At the SG4 level, InAl₂N₃ (010) (space group Cc) (9.7 Å thick film) shows a valence band maximum below the vacuum level of 5.1 eV.
At the HSE06 level, a neutral missing Se atom in a sheet of Mo₂SSeTe₂ (36-atom simulation cell) (remark: doubtful) shows a valence band maximum below the vacuum level of 5.5 eV.
According to PBEsol, MgTiN₂ (112̄0) (space group R3̄m) (10.5 Å thick film) has a valence band maximum below the vacuum level of 4.1 eV.
At the OFR2 level, ZnGePAs (010) (space group Cc) (15.7 Å thick film) shows a valence band maximum below the vacuum level of 5.1 eV.
According to r2SCAN, the (11-20) surface of SrZnBiH (space group P3m1) (9.0 Å film) has a valence band maximum below the vacuum level of 4.4 eV.
According to HSE06, the (100) surface of CdHg4S2Se3 (space group I-4m2) (4.3 Å film) has a valence band maximum below the vacuum level of 5.9 eV.
At the PBEsol level, the (100) surface of SnHg3S4 (space group I-42m) (6.0 Å film) shows a valence band maximum below the vacuum level of 5.8 eV.
At the HSEsol level, BaSnS₃ (010) (space group Pnma) (7.9 Å thick film) shows a valence band maximum below the vacuum level of 6.1 eV.
According to r²SCAN+SOC, CsZnAs (112̄0) (space group P6̄m2) (8.4 Å thick film) has a valence band maximum below the vacuum level of 3.4 eV.
At the vdW-DF3-opt1 level, Rb₂PdF₃Cl (110) (space group Amm2) (5.3 Å thick film) shows a valence band maximum below the vacuum level of 5.0 eV.
According to HSE06, ordered AlAs₀.₅Sb₀.₅ (010) (space group R3̄m) (3.8 Å thick film) has a valence band maximum below the vacuum level of 4.8 eV.
At the HSE06 level, Ag₃PTe₄ (100) (space group Pmn2₁) (17.3 Å thick film) shows a valence band maximum below the vacuum level of 4.9 eV.
According to LDA+U, the (0001) surface of Ba2NiF6 (space group P-3m1) (9.0 Å film) has a valence band maximum below the vacuum level of 5.5 eV.
According to HSE06, CsTlCu₂Cl₄ (100) (space group I222) (11.1 Å thick film) has a valence band maximum below the vacuum level of 6.7 eV.
At the HSE06 level, a neutral Bi vacancy in a sheet of BiSeBr (36-atom cell) (remark: doubtful) shows a valence band maximum below the vacuum level of 7.1 eV.
According to r²SCAN+rVV10, Ti₃NiS₆ (112̄0) (space group R3̄) (5.8 Å thick film) has a valence band maximum below the vacuum level of 5.3 eV.